According to PBEsol on r2SCAN geometries, a recoil event initiated on the carbon sublattice of cubic SiC (carborundum) [F-43m, no. 216] (184-atom simulation box at 0 K, one trajectory at recoil energy 18.8 eV, 4 bonded Si neighbours, knock-on direction tilted approx. 3° from [100] and 52° from the direction towards one of them, C atom 4.3 Å forward along the recoil axis and 0.2 Å off it) (remark: not checked against measurements) has an excess energy of the relaxed damaged cell over the undamaged cell of 10.49 eV.